HSE06 ΔSCF on r²SCAN geometries run on a-InGaZnO4 obtained at a quenching rate of 270 K ps⁻¹, Ga atom (with a share of the trapped electrons; neighbours O at 1.85, 1.98, 2.02 and 2.20 Å; nearest metal In at 2.74 Å; 1.72 Å from the defect) at an O vacancy (charge 0; the missing O was bonded to 1 In, 2 Ga and 1 Zn; nearest metals In at 1.2 Å, Ga at 1.7 Å, Ga at 2.3 Å, Zn at 2.6 Å and In at 3.6 Å) (remark: not checked against measurements; a learned potential made the glass) finished: core-electron binding energy shift ΔCEBE of Ga 2p from the Ga mean in the defect-free film = -0.37 eV
r²SCAN ΔSCF run on monoclinic Ga2O3, Ga–Mg complex (Ga_i–Mg_Ga), charge +2, on the Ga site with 4 O at 1.84 to 1.87 Å and the Ga site with 6 O at 1.94 to 2.07 Å, atom: Ga with 4 O at 1.76 to 1.89 Å and 1 Mg at 2.55 Å, part of the defect (remark: such values missed their lab check, which had only other elements) finished: Ga 2p binding energy minus its site-averaged value in the defect-free lattice = 1.32 eV, Ga 2p initial-state CLS vs. site-averaged Ga in the defect-free host = 1.48 eV, core-hole screening component of the Ga 2p XPS chemical shift with respect to the mean over gallium sites in the defect-free crystal = -0.16 eV
LAK ΔSCF on r²SCAN geometries run on amorphous In-Ga oxide (In:Ga = 1:2), Ga atom (neighbours O at 1.82, 1.82, 1.88 and 1.89 Å; nearest metal Ga at 3.05 Å), defect-free, quenched sample 1 (remark: not checked against measurements; a learned potential made the glass) finished: core-electron binding energy shift ΔCEBE of Ga 2p from the Ga mean in the defect-free film = 0.10 eV
LAK ΔSCF on r²SCAN geometries run on amorphous indium gallium zinc oxide with an atomic ratio of In:Ga:Zn = 1:3:2, Ga atom (with a share of the trapped electrons; neighbours O at 1.85, 1.87 and 1.90 Å; nearest metal In at 2.57 Å; 3.33 Å from the defect) at interstitial H (charge -1; as a hydroxyl; nearest metals Ga at 2.4 Å, Ga at 2.5 Å, Zn at 2.6 Å, Zn at 2.7 Å and In at 2.8 Å) (remark: not checked against measurements; a learned potential made the glass; metals trap two of the electrons, and in HSE06 such forms are almost never as stable as charge +1; without the cell's charged background, about 0.2 eV higher per unit of positive charge) finished: core-electron binding energy shift ΔCEBE of Ga 2p from the Ga mean in the defect-free film = -0.33 eV
LAK ΔSCF on r²SCAN geometries run on amorphous indium gallium zinc oxide with an atomic ratio of In:Ga:Zn = 1:2:1, Ga atom (with a share of the trapped electrons; neighbours O at 1.84, 1.92 and 1.94 Å; nearest metal Ga at 2.47 Å; 1.61 Å from the defect) at an O vacancy (charge 0; the missing O was bonded to 3 Ga; nearest metals Ga at 1.6 Å, Ga at 1.6 Å, Ga at 2.4 Å, Ga at 3.2 Å and Zn at 3.4 Å) (remark: not checked against measurements; a learned potential made the glass) finished: core-electron binding energy shift ΔCEBE of Ga 2p from the Ga mean in the defect-free film = -0.37 eV
r²SCAN ΔSCF run on amorphous In-Ga-O with In:Ga = 1:1, Ga atom (neighbours O at 1.84, 1.84 and 1.87 Å; H at 1.55 Å; nearest metal Ga at 3.11 Å; 1.55 Å from the defect) at interstitial H (charge -1; as H on metal; nearest metals Ga at 1.5 Å, In at 1.9 Å, In at 3.1 Å, Ga at 3.2 Å and Ga at 3.2 Å) (remark: not checked against measurements; a learned potential made the glass; usually not the lowest form at this charge; without the cell's charged background, about 0.2 eV higher per unit of positive charge) finished: core-electron binding energy shift ΔCEBE of Ga 2p from the Ga mean in the defect-free film = -0.25 eV
r²SCAN ΔSCF run on amorphous indium gallium zinc oxide with an atomic ratio of In:Ga:Zn = 2:1:2, Ga atom (neighbours O at 1.78, 1.84, 1.85 and 1.86 Å; nearest metal Zn at 2.81 Å), sample 4, generated by quenching, no defect introduced (remark: not checked against measurements; a learned potential made the glass) finished: core-electron binding energy shift ΔCEBE of Ga 2p from the Ga mean in the defect-free film = -0.23 eV
PBEsol ΔSCF on r²SCAN geometries run on zinc-blende GaAs (F-43m), B on As's site, charge -2, atom: Ga with 1 B at 2.08 Å and 3 As at 2.53 Å, 2.1 Å from the defect (remark: such values missed their lab check, which had only other elements; one k-point can split like atoms by about 0.3 eV) finished: ΔBE(Ga 2p) vs. defect-free bulk = -0.90 eV